Simulation summary

the reaction AlH(CH3)2* → AlH(CH3)* + CH3* on Al-terminated γ-TiAl(110) precovered with 7.3 I per nm², 1.37 nm² cell by rev-vdW-DF2 (remark: this method missed its lab check on clean surfaces' barriers; the layer has a lower arrangement that the search missed; the barrier may be too high, as the path starts above the reactants' lowest state; the surface itself rearranges; counts from the reactant's rearranged layer; the top may be too high, as its layer is in a higher form than the reactant's; the search may have missed a lower arrangement of the layer; may include a further rebuilding of the surface; no saddle was found on the path; it binds differently on the clean surface; the clean surface's value is doubtful) => shift in the gas-referenced energy maximum of the proposed path relative to the clean surface 1.45 eV
step RuCl4* → RuCl3* + Cl* on Si-precovered CsCl-type RuSi(110) (Ru/Si termination, 14.4 Si nm⁻²), A = 0.97 nm² by optB88-vdW//rev-vdW-DF2 (remark: the same calculation in rev-vdW-DF2 missed its lab check on clean surfaces' barriers; no saddle was found on the path; further bonds break past the saddle; it binds differently on the clean surface) => shift in the gas-referenced energy maximum of the proposed path relative to the clean surface 2.61 eV